Simulation summary

With HSE06, we obtain for a Si vacancy near the interface of SiO2 on 4H-SiC(1-100) (3.7 Å into the 4H-SiC from interface 1, at a site bonded to 4 C) (remark: one site in one model) a total spin moment in charge state -2 of 2 Bohr magnetons, a minimum C–C distance across the vacancy (q = -2) of 3.32 angstrom and a largest local magnetic moment by Hirshfeld analysis, on C, charge state -2 of 0.51 Bohr magnetons.